BaSiTe3 in P-1
functional: HSEsol
calculated VBM–CBM gap: 1.4 eV

TiNi2CuAl2 in Amm2, no. 38, (0 1 0) face, slab thickness = 4.2 Å
functional: HSE
calculated VBM–CBM gap: 0.0 eV

RbCuO2 in C2/c, no. 15
functional: GGA-PBEsol
calculated VBM–CBM gap: 1.1 eV

RuRh4Al5 in P4/mmm, no. 123, (1 1 0) face, slab thickness = 8.4 Å
functional: DFT-LDA
calculated VBM–CBM gap: 0.0 eV

ordered YAs0.2Sb0.8 in I4/mmm, no. 139
functional: HSE
calculated VBM–CBM gap: 0.0 eV

LaFeF6 in Fm-3m, no. 225, (0 0 1) face, slab thickness = 12.8 Å
functional: HSE12
calculated VBM–CBM gap: 5.0 eV

V4CoRu3 in Im-3m, no. 229
functional: HSEsol
calculated VBM–CBM gap: 0.0 eV

LiCu2TaSe2S2 in P2, no. 3
functional: GW (G₀W₀@r²SCAN)
calculated VBM–CBM gap: 2.8 eV